Calculated properties

Compound	Space group	Theory	Cell volume per atom [Å³ per atom]
NiBaNa2H8	P-3m1, #164	DFT (r2SCAN)	12.3